With PET-OMat-S (machine-learned potential), we obtain for Pt5NiAu4 (P4/mmm) a bulk elastic modulus of 185 GPa.

With PBEsol, we obtain for BaAu2HfSe4 (I222) a ρ of 7.776 g/cm^3, an avg. NN distance rNN of 2.581 Å, an a-axis length of 6.317 Å, a lattice constant b of 8.128 Å, a c of 8.531 Å and a mean distance d_avg of the 5 nearest atoms from the Au site of 2.780 Å.

Calculations on Ag3NbS2Se2 (Cmm2) with PET-OMat-S (machine-learned potential) yield a min. optical phonon freq. at Γ (imag. as negative) of 44.23 cm^-1.

Calculations on SrPdSb3 (I4mm) with PBEsol yield a theoretical band-gap energy of 0.00 eV.

With PBEsol, we obtain for lead hafnate (PbHfO3) (I4/m) a relative energy vs. the P4mm polymorph of 73.55 meV/atom.

With CHGNet 0.3.0 (machine-learned potential), we obtain for V5Mo3 (P4/mmm) (-1.2% uniaxial strain along [001]) an energy difference ΔE with respect to the unstrained lattice of 0.784 meV/atom and a σ (uniaxial, tension positive) of -1.478 GPa.

Calculations on HfNiSi2 (Pmn21) with LDA (remark: doubtful: it includes the strain energy of another functional's geometry) yield a formation energy per atom of -0.65 eV per atom.

Calculations on Zr2OsCo (R-3m) with PET-OMat-S (machine-learned potential) (remark: not the ground state) yield a formation energy per atom of -0.45 eV per atom.

Calculations on Li2MgSiS4 (I-4) (-2% biaxial strain in the (001) plane) with B1WC yield a theoretical lowest direct bandgap of 4.704 eV.

Calculations on Zn2TeSe (P-4m2) with MVS yield an electron band mass of 0.18 m_0.

With HSE06, we obtain for CsCuSe (P63/mmc) a theoretical lowest direct bandgap of 1.402 eV and a median of the energy distribution of optical transitions of 5.842 eV.

Calculations on Mg2Al2Se5 (P-3m1) with DD-RSH-CAM yield a theoretical lowest direct bandgap of 2.567 eV.

With TM, we obtain for Ag2CdSiSe2Te2 (Fmm2) a theoretical band-gap energy of 0.23 eV.

With r²SCAN+D3(BJ)-ATM, we obtain for C6H8FNS2 (P41) a theoretical lowest direct bandgap of 3.800 eV.

With PBEsol+DMFT, we obtain for Fe6TlGe (P4/mmm) a largest long-lived d-shell local moment in the paramagnetic state of 2.206 μB and a maximum short-time (τ = 0) d-shell moment of 2.539 μB.

With HSE06+D3, we obtain for α-carbon monoxide (-3.6% uniaxial strain along [001], other dimensions held) (remark: doubtful: the cells may differ in a second way, such as a distortion that only some of them made, so their differences needn't come from the stated change) a theoretical band-gap energy of 7.81 eV.